Relaxed structures from a DFT study of Ta at the Σ5 (210)[001] symmetric tilt grain boundary in bcc W

They can include metastable forms and reference structures, such as a clean host or a free molecule. Learned potentials proposed many of the starting structures, and made any amorphous part.

A periodic cell (1 Ta and 145 W atoms), relaxed in r2SCAN with the first 21 atoms held:
146
Lattice="12.676 0 0 0 7.0861 0 0 0 26.4684" pbc="T T T"
W 3.169 1.642 0
W 10.769 1.749 0.143
W 0.669 1.755 0.319
W 5.544 4.136 1.034
W 2.366 4.169 1.057
W 8.754 4.179 1.052
W 11.907 4.211 1.064
W 7.132 6.47 1.429
W 4.016 6.428 1.463
W 10.299 6.393 1.517
W 0.834 6.362 1.565
W 5.504 6.362 24.903
W 2.322 6.428 25.006
W 8.715 6.393 24.951
W 11.882 6.47 25.039
W 0.794 4.136 25.435
W 3.972 4.169 25.412
W 7.107 4.211 25.404
W 10.26 4.179 25.416
W 5.669 1.755 26.15
W 8.245 1.749 26.325
W 5.563 1.444 2.296
W 8.79 1.416 2.395
W 2.385 1.396 2.486
W 11.906 1.382 2.523
W 0.803 3.531 3.137
W 3.969 3.546 3.104
W 7.162 3.549 3.091
W 10.341 3.545 3.12
W 5.573 5.703 3.704
W 8.739 5.695 3.744
W 2.4 5.681 3.768
W 11.908 5.678 3.786
W 0.815 0.696 4.532
W 3.993 0.7 4.481
W 7.153 0.707 4.456
W 10.318 0.699 4.51
W 2.399 2.836 5.239
W 5.569 2.84 5.182
W 8.74 2.838 5.207
W 11.907 2.84 5.261
W 0.815 4.967 5.915
W 3.984 4.966 5.88
W 7.154 4.971 5.865
W 10.322 4.97 5.9
W 5.569 0.007 6.576
W 8.735 0.004 6.605
W 2.4 7.084 6.632
W 11.907 7.083 6.652
W 3.983 2.119 7.326
W 7.152 2.123 7.309
W 10.32 2.12 7.348
W 0.814 2.117 7.361
W 2.399 4.248 8.023
W 5.568 4.25 7.974
W 11.906 4.249 8.047
W 8.738 4.251 7.99
W 3.971 6.392 8.71
W 7.161 6.398 8.687
W 10.333 6.387 8.749
W 0.811 6.38 8.773
W 5.567 1.412 9.447
W 2.396 1.397 9.495
W 8.735 1.411 9.467
W 11.907 1.387 9.524
W 0.815 3.537 10.138
W 3.987 3.529 10.104
W 7.146 3.549 10.089
W 10.307 3.542 10.127
Ta 5.552 5.711 10.733
W 8.724 5.692 10.745
W 2.44 5.67 10.847
W 11.894 5.647 10.929
W 3.93 0.711 11.736
W 7.182 0.74 11.684
W 0.788 0.615 11.806
W 10.359 0.669 11.769
W 2.402 2.924 12.188
W 5.565 2.881 12.175
W 8.71 2.92 12.183
W 11.879 2.956 12.202
W 7.043 5.331 12.936
W 4.463 5.357 13.143
W 9.541 5.469 13.224
W 1.938 5.36 13.395
W 12.034 5.34 13.541
W 0.771 2.883 14.302
W 3.917 2.917 14.291
W 10.31 2.93 14.293
W 7.127 2.952 14.27
W 5.548 0.633 14.674
W 8.661 0.659 14.7
W 2.378 0.699 14.759
W 11.841 0.727 14.793
W 7.108 5.647 15.535
W 3.892 5.674 15.652
W 10.292 5.69 15.718
W 0.772 5.708 15.761
W 5.513 3.539 16.332
W 8.705 3.541 16.344
W 2.334 3.545 16.364
W 11.874 3.558 16.375
W 7.102 1.386 16.944
W 0.766 1.412 17.024
W 3.936 1.396 16.983
W 10.276 1.408 17.002
W 5.523 6.384 17.702
W 8.683 6.389 17.719
W 2.354 6.392 17.754
W 11.86 6.394 17.769
W 7.106 4.249 18.421
W 3.935 4.251 18.449
W 0.767 4.25 18.501
W 10.277 4.252 18.475
W 2.351 2.12 19.141
W 5.521 2.119 19.11
W 8.691 2.122 19.12
W 11.859 2.122 19.152
W 3.937 0 19.842
W 7.107 7.083 19.817
W 0.766 0.007 19.891
W 10.275 0.006 19.866
W 2.352 4.97 20.588
W 5.522 4.969 20.555
W 8.691 4.971 20.569
W 11.86 4.972 20.6
W 3.938 2.838 21.232
W 7.106 2.84 21.208
W 0.767 2.841 21.287
W 10.272 2.84 21.261
W 5.522 0.697 21.936
W 2.343 0.702 21.988
W 8.695 0.701 21.958
W 11.86 0.708 22.011
W 3.939 5.684 22.703
W 7.107 5.678 22.683
W 10.275 5.695 22.728
W 0.766 5.704 22.764
W 5.536 3.531 23.331
W 8.674 3.545 23.347
W 2.368 3.548 23.365
W 11.852 3.55 23.377
W 7.108 1.381 23.947
W 3.952 1.398 23.983
W 10.224 1.416 24.074
W 0.774 1.444 24.173

A slab (1 Ta and 145 W atoms), relaxed in r2SCAN with the first 21 atoms held:
146
Lattice="12.676 0 0 0 7.0861 0 0 0 38.6" pbc="T T F"
W 5.509 6.376 17.733
W 2.324 6.441 17.822
W 8.72 6.402 17.778
W 11.882 6.481 17.849
W 0.792 4.147 18.247
W 3.969 4.187 18.225
W 7.107 4.219 18.223
W 10.26 4.182 18.231
W 5.672 1.766 18.973
W 8.247 1.747 19.135
W 3.168 1.678 19.284
W 10.762 1.746 19.426
W 0.662 1.762 19.589
W 5.533 4.149 20.318
W 2.357 4.187 20.337
W 8.745 4.184 20.334
W 11.898 4.22 20.34
W 4.002 6.439 20.74
W 7.122 6.482 20.714
W 0.82 6.38 20.831
W 10.286 6.406 20.784
W 2.315 4.887 6.498
W 11.897 4.888 6.499
W 0.768 2.864 7.105
W 3.87 2.882 7.124
W 10.344 2.882 7.126
W 7.11 2.752 7.167
W 2.369 0.747 7.742
W 11.845 0.749 7.747
W 5.526 0.804 7.741
W 8.691 0.803 7.744
W 0.769 5.674 8.386
W 3.94 5.683 8.373
W 10.276 5.682 8.377
W 7.108 5.753 8.457
W 5.527 3.577 9.098
W 8.689 3.575 9.101
W 2.353 3.545 9.159
W 11.86 3.546 9.162
W 0.768 1.399 9.837
W 3.947 1.421 9.826
W 7.109 1.431 9.847
W 10.268 1.422 9.831
W 5.531 6.384 10.514
W 8.686 6.383 10.518
W 2.364 6.379 10.551
W 11.849 6.379 10.556
W 3.946 4.266 11.245
W 0.768 4.272 11.271
W 7.109 4.261 11.251
W 10.269 4.267 11.254
W 5.521 2.139 11.943
W 8.697 2.139 11.949
W 2.347 2.136 11.966
W 11.865 2.137 11.97
W 7.112 0.01 12.647
W 0.766 0.017 12.689
W 3.929 0.013 12.656
W 10.286 0.015 12.669
W 2.349 4.983 13.395
W 5.522 4.987 13.37
W 8.697 4.988 13.38
W 11.864 4.984 13.402
W 3.935 2.858 14.046
W 7.109 2.858 14.032
W 0.768 2.857 14.088
W 10.279 2.859 14.067
W 2.342 0.713 14.797
W 5.521 0.712 14.758
W 8.703 0.714 14.775
W 11.864 0.718 14.816
W 3.937 5.698 15.517
W 7.11 5.695 15.503
W 10.28 5.708 15.537
W 0.767 5.717 15.569
W 5.536 3.55 16.15
W 2.37 3.559 16.175
W 8.675 3.561 16.162
W 11.854 3.561 16.184
W 3.955 1.411 16.802
W 7.11 1.399 16.758
W 10.23 1.431 16.883
W 0.779 1.456 16.979
W 5.547 1.458 21.582
W 8.775 1.432 21.677
W 2.374 1.415 21.764
W 11.896 1.403 21.804
W 0.793 3.551 22.413
W 3.957 3.565 22.392
W 7.148 3.561 22.375
W 10.329 3.564 22.404
W 2.39 5.703 23.045
W 5.56 5.72 22.993
W 8.724 5.711 23.025
W 11.895 5.699 23.058
W 7.14 0.723 23.748
W 0.807 0.717 23.809
W 3.985 0.718 23.765
W 10.302 0.716 23.786
W 2.391 2.863 24.518
W 5.56 2.861 24.475
W 8.725 2.861 24.493
W 11.895 2.865 24.533
W 0.806 4.991 25.188
W 3.978 4.99 25.175
W 7.14 4.985 25.155
W 10.307 4.992 25.186
W 2.397 0.019 25.907
W 5.563 0.022 25.875
W 8.717 0.021 25.89
W 11.893 0.019 25.917
W 0.806 2.148 26.627
W 3.98 2.138 26.604
W 7.141 2.147 26.598
W 10.305 2.138 26.61
W 2.389 4.274 27.311
W 5.557 4.273 27.293
W 8.725 4.274 27.3
W 11.899 4.273 27.318
W 0.806 6.386 28.04
W 3.968 6.389 28.032
W 7.14 6.389 27.981
W 10.316 6.39 28.04
W 2.385 1.433 28.74
W 5.556 1.415 28.732
W 8.726 1.415 28.736
W 11.902 1.433 28.746
W 3.974 3.553 29.41
W 7.141 3.559 29.417
W 10.31 3.552 29.415
W 0.805 3.598 29.455
W 2.375 5.712 30.174
W 5.555 5.69 30.156
W 8.729 5.69 30.159
W 11.91 5.712 30.177
W 7.144 0.731 30.828
W 0.804 0.824 30.814
W 3.952 0.789 30.844
W 10.332 0.789 30.851
W 2.436 2.897 31.45
W 5.569 2.852 31.475
W 8.715 2.854 31.479
W 11.851 2.898 31.452
W 4.056 4.91 32.053
W 10.232 4.909 32.056
Ta 7.138 4.914 32.189

A slab (1 Ta and 146 W atoms), relaxed in r2SCAN with the first 21 atoms held:
147
Lattice="12.676 0 0 0 7.0861 0 0 0 38.6" pbc="T T F"
W 5.509 6.376 17.733
W 2.324 6.441 17.822
W 8.72 6.402 17.778
W 11.882 6.481 17.849
W 0.792 4.147 18.247
W 3.969 4.187 18.225
W 7.107 4.219 18.223
W 10.26 4.182 18.231
W 5.672 1.766 18.973
W 8.247 1.747 19.135
W 3.168 1.678 19.284
W 10.762 1.746 19.426
W 0.662 1.762 19.589
W 5.533 4.149 20.318
W 2.357 4.187 20.337
W 8.745 4.184 20.334
W 11.898 4.22 20.34
W 4.002 6.439 20.74
W 7.122 6.482 20.714
W 0.82 6.38 20.831
W 10.286 6.406 20.784
W 2.315 4.888 6.498
W 11.898 4.889 6.499
W 0.768 2.865 7.105
W 3.87 2.883 7.124
W 10.344 2.883 7.126
W 7.11 2.752 7.167
W 2.369 0.748 7.742
W 11.845 0.75 7.747
W 5.526 0.805 7.741
W 8.691 0.804 7.744
W 0.769 5.675 8.386
W 3.94 5.684 8.373
W 10.276 5.683 8.377
W 7.108 5.754 8.457
W 5.527 3.577 9.098
W 8.689 3.576 9.102
W 2.354 3.545 9.159
W 11.86 3.546 9.162
W 0.768 1.4 9.837
W 3.947 1.422 9.826
W 7.109 1.432 9.847
W 10.268 1.422 9.831
W 5.531 6.384 10.514
W 8.686 6.384 10.518
W 2.364 6.379 10.551
W 11.849 6.38 10.556
W 3.946 4.267 11.245
W 0.768 4.272 11.271
W 7.109 4.262 11.251
W 10.269 4.267 11.254
W 5.521 2.139 11.943
W 8.697 2.14 11.949
W 2.347 2.136 11.966
W 11.865 2.138 11.97
W 7.112 0.01 12.647
W 0.766 0.018 12.689
W 3.929 0.013 12.656
W 10.286 0.016 12.669
W 2.349 4.983 13.395
W 5.522 4.988 13.37
W 8.697 4.989 13.38
W 11.864 4.984 13.402
W 3.935 2.858 14.046
W 7.109 2.859 14.032
W 0.768 2.858 14.088
W 10.279 2.859 14.067
W 2.342 0.713 14.797
W 5.521 0.712 14.758
W 8.703 0.714 14.775
W 11.864 0.718 14.816
W 3.937 5.698 15.516
W 7.11 5.695 15.503
W 10.28 5.708 15.537
W 0.767 5.717 15.569
W 5.536 3.55 16.15
W 2.37 3.559 16.175
W 8.675 3.561 16.162
W 11.854 3.561 16.184
W 3.955 1.411 16.801
W 7.11 1.4 16.758
W 10.23 1.431 16.883
W 0.779 1.456 16.979
W 5.549 1.458 21.583
W 8.774 1.433 21.678
W 2.374 1.413 21.762
W 11.895 1.401 21.802
W 0.793 3.549 22.413
W 3.96 3.561 22.389
W 7.148 3.562 22.378
W 10.328 3.561 22.402
W 2.392 5.7 23.045
W 5.562 5.719 22.99
W 8.722 5.71 23.022
W 11.894 5.696 23.058
W 7.14 0.722 23.747
W 0.807 0.714 23.805
W 3.987 0.716 23.765
W 10.301 0.715 23.787
W 2.393 2.859 24.516
W 5.561 2.861 24.475
W 8.724 2.86 24.494
W 11.895 2.862 24.532
W 0.807 4.987 25.188
W 3.979 4.984 25.171
W 7.141 4.984 25.162
W 10.308 4.987 25.181
W 2.399 0.018 25.905
W 5.563 0.021 25.877
W 8.718 0.02 25.892
W 11.892 0.018 25.915
W 0.807 2.143 26.622
W 3.979 2.137 26.605
W 7.141 2.139 26.602
W 10.306 2.138 26.613
W 2.394 4.272 27.309
W 5.56 4.268 27.297
W 8.724 4.269 27.304
W 11.895 4.271 27.316
W 0.807 6.388 28.019
W 3.978 6.383 28.013
W 7.141 6.379 28.011
W 10.308 6.384 28.021
W 2.394 1.425 28.746
W 5.558 1.417 28.746
W 8.725 1.417 28.75
W 11.894 1.424 28.752
W 3.976 3.546 29.409
W 10.31 3.545 29.414
W 0.806 3.568 29.443
W 7.142 3.553 29.406
W 2.401 5.707 30.152
W 5.561 5.692 30.176
W 8.724 5.692 30.178
W 11.886 5.707 30.156
W 3.962 0.778 30.84
W 7.144 0.769 30.824
W 10.323 0.777 30.849
W 0.802 0.744 30.864
W 2.396 2.882 31.497
W 5.568 2.897 31.504
W 8.716 2.898 31.508
W 11.892 2.883 31.499
W 3.959 4.851 32.082
W 7.14 4.876 32.088
W 10.326 4.853 32.084
Ta 0.808 5.067 32.166

A slab (1 Ta and 145 W atoms), relaxed in r2SCAN with the first 21 atoms held:
146
Lattice="12.676 0 0 0 7.0861 0 0 0 38.6" pbc="T T F"
W 5.509 6.376 17.733
W 2.324 6.441 17.822
W 8.72 6.402 17.778
W 11.882 6.481 17.849
W 0.792 4.147 18.247
W 3.969 4.187 18.225
W 7.107 4.219 18.223
W 10.26 4.182 18.231
W 5.672 1.766 18.973
W 8.247 1.747 19.135
W 3.168 1.678 19.284
W 10.762 1.746 19.426
W 0.662 1.762 19.589
W 5.533 4.149 20.318
W 2.357 4.187 20.337
W 8.745 4.184 20.334
W 11.898 4.22 20.34
W 4.002 6.439 20.74
W 7.122 6.482 20.714
W 0.82 6.38 20.831
W 10.286 6.406 20.784
W 2.316 4.884 6.498
W 11.897 4.885 6.499
W 0.769 2.863 7.103
W 3.867 2.87 7.134
Ta 7.11 2.853 7.09
W 10.349 2.87 7.136
W 2.355 0.746 7.736
W 11.859 0.748 7.741
W 5.506 0.783 7.747
W 8.711 0.782 7.75
W 0.769 5.673 8.386
W 3.943 5.694 8.367
W 7.108 5.746 8.446
W 10.273 5.693 8.371
W 5.518 3.585 9.114
W 8.699 3.584 9.118
W 2.351 3.541 9.162
W 11.864 3.542 9.165
W 0.769 1.4 9.839
W 3.949 1.419 9.827
W 7.109 1.445 9.822
W 10.267 1.419 9.832
W 2.365 6.379 10.549
W 5.532 6.388 10.519
W 8.686 6.387 10.523
W 11.849 6.379 10.554
W 3.949 4.269 11.244
W 0.768 4.272 11.272
W 7.109 4.267 11.251
W 10.267 4.269 11.253
W 5.522 2.139 11.944
W 8.696 2.14 11.95
W 2.348 2.134 11.968
W 11.865 2.136 11.973
W 7.112 0.014 12.643
W 0.766 0.018 12.688
W 3.93 0.013 12.655
W 10.286 0.015 12.669
W 2.349 4.984 13.396
W 5.522 4.988 13.371
W 8.696 4.989 13.38
W 11.864 4.984 13.404
W 3.937 2.858 14.044
W 7.109 2.86 14.031
W 0.768 2.857 14.089
W 10.278 2.86 14.065
W 2.342 0.714 14.798
W 5.521 0.712 14.758
W 8.703 0.714 14.775
W 11.864 0.719 14.817
W 3.937 5.699 15.517
W 7.11 5.696 15.502
W 10.281 5.708 15.537
W 0.767 5.717 15.569
W 5.537 3.551 16.149
W 2.37 3.559 16.177
W 8.675 3.562 16.161
W 11.854 3.56 16.186
W 3.956 1.411 16.801
W 7.11 1.399 16.758
W 10.229 1.431 16.882
W 0.779 1.455 16.979
W 5.547 1.457 21.583
W 8.775 1.431 21.678
W 2.373 1.414 21.764
W 11.896 1.402 21.804
W 0.793 3.55 22.413
W 3.957 3.564 22.39
W 7.148 3.56 22.375
W 10.329 3.562 22.403
W 2.391 5.702 23.046
W 5.56 5.719 22.993
W 8.724 5.71 23.025
W 11.895 5.697 23.059
W 7.14 0.72 23.747
W 0.807 0.716 23.808
W 3.986 0.716 23.764
W 10.302 0.714 23.786
W 2.392 2.861 24.518
W 5.559 2.859 24.475
W 8.725 2.859 24.493
W 11.895 2.863 24.534
W 0.806 4.989 25.187
W 3.978 4.988 25.173
W 7.14 4.981 25.154
W 10.308 4.99 25.183
W 2.397 0.017 25.908
W 5.563 0.019 25.875
W 8.717 0.018 25.89
W 11.894 0.017 25.918
W 0.806 2.146 26.627
W 3.979 2.136 26.604
W 7.141 2.141 26.594
W 10.305 2.136 26.611
W 2.387 4.272 27.312
W 5.557 4.27 27.294
W 8.725 4.271 27.3
W 11.9 4.271 27.319
W 0.806 6.385 28.035
W 3.966 6.384 28.03
W 7.14 6.381 27.98
W 10.319 6.385 28.038
W 2.384 1.431 28.742
W 5.556 1.407 28.736
W 8.726 1.408 28.74
W 11.903 1.431 28.747
W 7.142 3.541 29.397
W 3.974 3.551 29.415
W 10.311 3.55 29.419
W 0.805 3.595 29.458
W 2.375 5.715 30.173
W 5.562 5.681 30.165
W 8.722 5.682 30.168
W 11.91 5.714 30.176
W 7.143 0.742 30.816
W 0.804 0.821 30.814
W 3.944 0.768 30.845
W 10.339 0.767 30.852
W 2.448 2.905 31.448
W 5.578 2.87 31.482
W 8.705 2.871 31.485
W 11.838 2.905 31.45
W 7.14 4.799 32.106
W 4.056 4.939 32.058
W 10.23 4.939 32.06

A slab (1 Ta and 145 W atoms), relaxed in r2SCAN with the first 21 atoms held:
146
Lattice="12.676 0 0 0 7.0861 0 0 0 38.6" pbc="T T F"
W 5.509 6.376 17.733
W 2.324 6.441 17.822
W 8.72 6.402 17.778
W 11.882 6.481 17.849
W 0.792 4.147 18.247
W 3.969 4.187 18.225
W 7.107 4.219 18.223
W 10.26 4.182 18.231
W 5.672 1.766 18.973
W 8.247 1.747 19.135
W 3.168 1.678 19.284
W 10.762 1.746 19.426
W 0.662 1.762 19.589
W 5.533 4.149 20.318
W 2.357 4.187 20.337
W 8.745 4.184 20.334
W 11.898 4.22 20.34
W 4.002 6.439 20.74
W 7.122 6.482 20.714
W 0.82 6.38 20.831
W 10.286 6.406 20.784
W 2.316 4.89 6.498
W 11.898 4.891 6.499
W 0.769 2.867 7.105
W 3.87 2.885 7.124
W 10.345 2.885 7.126
W 7.111 2.755 7.167
W 2.37 0.75 7.742
W 5.527 0.807 7.741
W 8.692 0.806 7.744
W 11.846 0.752 7.747
W 0.769 5.677 8.386
W 3.941 5.686 8.373
W 10.276 5.685 8.377
W 7.108 5.756 8.457
W 5.528 3.579 9.098
W 8.69 3.578 9.102
W 2.354 3.547 9.159
W 11.861 3.549 9.162
W 0.769 1.401 9.837
W 3.948 1.424 9.826
W 7.11 1.434 9.847
W 10.268 1.424 9.831
W 5.532 6.386 10.514
W 8.687 6.385 10.518
W 2.365 6.381 10.551
W 11.85 6.382 10.556
W 3.946 4.269 11.245
W 0.769 4.274 11.271
W 7.11 4.263 11.251
W 10.27 4.269 11.254
W 5.522 2.14 11.943
W 8.697 2.141 11.949
W 2.348 2.137 11.966
W 11.866 2.139 11.97
W 7.112 0.011 12.647
W 0.766 0.019 12.689
W 3.929 0.015 12.656
W 10.287 0.017 12.669
W 2.349 4.984 13.395
W 5.522 4.989 13.37
W 8.697 4.99 13.38
W 11.864 4.985 13.402
W 3.936 2.859 14.046
W 7.109 2.86 14.032
W 0.768 2.859 14.088
W 10.28 2.86 14.067
W 2.342 0.714 14.797
W 5.521 0.713 14.758
W 8.703 0.715 14.775
W 11.864 0.72 14.816
W 3.937 5.699 15.517
W 7.11 5.696 15.503
W 10.281 5.709 15.538
W 0.767 5.718 15.569
W 5.537 3.55 16.15
W 2.37 3.56 16.175
W 8.675 3.562 16.162
W 11.854 3.562 16.184
W 3.955 1.412 16.802
W 7.11 1.4 16.758
W 10.23 1.431 16.883
W 0.779 1.456 16.979
W 5.549 1.458 21.581
W 8.775 1.432 21.676
W 2.374 1.414 21.765
W 11.896 1.403 21.804
W 0.793 3.551 22.415
W 3.958 3.564 22.391
W 7.148 3.561 22.376
W 10.33 3.562 22.403
W 2.392 5.701 23.046
W 5.56 5.72 22.992
W 8.725 5.711 23.024
W 11.895 5.697 23.059
W 7.141 0.721 23.747
W 0.807 0.715 23.809
W 3.985 0.718 23.767
W 10.304 0.715 23.789
W 2.391 2.86 24.52
W 5.56 2.86 24.473
W 8.726 2.859 24.491
W 11.897 2.862 24.536
W 0.807 4.989 25.192
W 3.977 4.987 25.173
W 7.141 4.983 25.153
W 10.31 4.989 25.183
W 2.397 0.018 25.91
W 5.563 0.02 25.873
W 8.719 0.019 25.888
W 11.896 0.017 25.919
W 0.807 2.145 26.632
W 3.978 2.138 26.608
W 7.142 2.143 26.592
W 10.309 2.138 26.615
W 2.387 4.273 27.31
W 5.557 4.271 27.29
W 8.727 4.272 27.297
W 11.903 4.272 27.317
W 3.97 6.387 28.025
W 7.141 6.386 27.975
W 10.317 6.387 28.032
W 0.807 6.393 28.059
W 2.393 1.436 28.745
W 5.563 1.409 28.733
W 8.722 1.41 28.737
W 11.896 1.436 28.751
W 7.143 3.546 29.393
W 3.978 3.559 29.414
W 10.309 3.558 29.418
W 0.806 3.577 29.469
W 2.398 5.699 30.158
W 5.568 5.687 30.16
W 8.719 5.687 30.163
W 11.89 5.699 30.161
W 7.144 0.748 30.816
W 3.943 0.778 30.84
W 10.344 0.778 30.847
Ta 0.806 0.791 30.956
W 2.469 2.941 31.461
W 5.584 2.875 31.478
W 8.702 2.876 31.482
W 11.82 2.941 31.464
W 7.141 4.806 32.105
W 4.068 4.96 32.058
W 10.221 4.96 32.061

A slab (1 Ta and 145 W atoms), relaxed in r2SCAN with the first 21 atoms held:
146
Lattice="12.676 0 0 0 7.0861 0 0 0 38.6" pbc="T T F"
W 5.509 6.376 17.733
W 2.324 6.441 17.822
W 8.72 6.402 17.778
W 11.882 6.481 17.849
W 0.792 4.147 18.247
W 3.969 4.187 18.225
W 7.107 4.219 18.223
W 10.26 4.182 18.231
W 5.672 1.766 18.973
W 8.247 1.747 19.135
W 3.168 1.678 19.284
W 10.762 1.746 19.426
W 0.662 1.762 19.589
W 5.533 4.149 20.318
W 2.357 4.187 20.337
W 8.745 4.184 20.334
W 11.898 4.22 20.34
W 4.002 6.439 20.74
W 7.122 6.482 20.714
W 0.82 6.38 20.831
W 10.286 6.406 20.784
W 2.316 4.892 6.498
W 11.898 4.893 6.499
W 0.769 2.869 7.104
W 3.871 2.887 7.124
W 10.345 2.887 7.126
W 7.111 2.757 7.167
W 2.37 0.752 7.742
W 5.527 0.809 7.741
W 8.692 0.808 7.744
W 11.846 0.754 7.747
W 0.769 5.679 8.386
W 3.941 5.688 8.373
W 10.276 5.687 8.377
W 7.109 5.758 8.457
W 5.528 3.581 9.098
W 8.69 3.58 9.101
W 2.354 3.549 9.159
W 11.861 3.551 9.162
W 0.769 1.403 9.837
W 3.948 1.426 9.826
W 7.11 1.436 9.847
W 10.269 1.426 9.831
W 5.532 6.388 10.514
W 8.687 6.387 10.518
W 2.365 6.383 10.551
W 11.85 6.383 10.556
W 3.946 4.27 11.245
W 0.769 4.276 11.271
W 7.11 4.265 11.251
W 10.27 4.271 11.254
W 5.522 2.142 11.943
W 8.698 2.143 11.949
W 2.348 2.139 11.966
W 11.866 2.141 11.97
W 7.112 0.013 12.647
W 0.766 0.021 12.689
W 3.93 0.016 12.656
W 10.287 0.019 12.669
W 2.349 4.986 13.395
W 5.522 4.991 13.37
W 8.697 4.991 13.38
W 11.864 4.987 13.402
W 3.936 2.86 14.046
W 7.11 2.861 14.032
W 0.768 2.86 14.088
W 10.28 2.862 14.067
W 2.342 0.716 14.797
W 5.521 0.714 14.758
W 8.703 0.716 14.775
W 11.864 0.721 14.816
W 3.938 5.7 15.517
W 7.11 5.697 15.503
W 10.281 5.71 15.538
W 0.767 5.719 15.569
W 5.537 3.551 16.149
W 2.37 3.561 16.175
W 8.676 3.563 16.161
W 11.854 3.563 16.184
W 3.955 1.412 16.802
W 7.11 1.401 16.758
W 10.23 1.432 16.883
W 0.779 1.457 16.979
W 5.549 1.457 21.583
W 8.775 1.432 21.678
W 2.375 1.414 21.763
W 11.896 1.403 21.803
W 0.793 3.551 22.413
W 3.958 3.564 22.391
W 7.148 3.561 22.377
W 10.329 3.563 22.403
W 2.392 5.703 23.044
W 5.561 5.719 22.994
W 8.724 5.71 23.025
W 11.895 5.699 23.057
W 7.141 0.721 23.748
W 0.807 0.717 23.807
W 3.988 0.718 23.766
W 10.302 0.716 23.788
W 2.393 2.862 24.517
W 5.561 2.86 24.477
W 8.725 2.859 24.495
W 11.895 2.864 24.532
W 0.807 4.991 25.186
W 3.98 4.988 25.174
W 7.141 4.983 25.158
W 10.307 4.989 25.184
W 2.399 0.019 25.906
W 5.565 0.019 25.877
W 8.717 0.018 25.892
W 11.894 0.018 25.916
W 0.807 2.148 26.625
W 3.984 2.138 26.608
W 7.142 2.141 26.596
W 10.302 2.138 26.614
W 2.39 4.274 27.308
W 5.56 4.271 27.293
W 8.724 4.272 27.299
W 11.9 4.273 27.315
W 0.807 6.388 28.029
W 3.965 6.387 28.026
W 7.141 6.391 27.999
W 10.322 6.388 28.033
W 2.381 1.435 28.739
W 5.551 1.413 28.74
W 8.734 1.413 28.744
W 11.909 1.435 28.744
W 7.143 3.523 29.407
W 3.973 3.558 29.413
W 10.315 3.557 29.418
W 0.806 3.601 29.451
W 2.375 5.719 30.166
W 5.554 5.67 30.151
W 8.733 5.67 30.154
W 11.914 5.719 30.17
W 0.805 0.824 30.81
W 3.951 0.787 30.842
W 10.337 0.787 30.849
Ta 7.145 0.703 30.961
W 2.433 2.913 31.447
W 11.857 2.913 31.45
W 5.547 2.898 31.505
W 8.739 2.899 31.509
W 7.141 4.793 32.105
W 4.046 4.953 32.053
W 10.244 4.953 32.055
